DFT results

GGA-PBEsol gives TiPdAgSi in F-43m, no. 216 a DOS near EF (about ±0.2 eV) of 0.648 states/eV per atom and an avg. Fermi velocity vF of 2.558 10⁵ m/s.
rVV10 gives RuCu2Al6 in P-3m1, no. 164 a DOS near EF (about ±0.2 eV) of 0.385 states/eV per atom.
GGA-PBEsol predicts that TiVSi4 in F222, no. 22 has a DOS near EF (about ±0.2 eV) of 0.325 states/eV per atom.
GGA-PBEsol gives In3PSb2 in I4/mmm, no. 139 (at 1 gigapascals) a DOS near EF (about ±0.2 eV) of 0.581 states/eV per atom.